| Compound | Space group | Method | Remark | ΔH_mix relative to CdHgZn₆Te₈ (Cm) and CdHgZn₆Se₈ (Cm) [meV/atom] |
|---|---|---|---|---|
| CdHgZn₆TeSe₇ | Cm | HSEsol | doubtful: it includes the strain energy of another functional's geometry | 10.68 |